First-principles data

Task: estimate the HSE result for Ru2Pt [C2/c].
Answer: density of states N(E) averaged over approximately EF ± 0.2 eV 0.751 states/eV per atom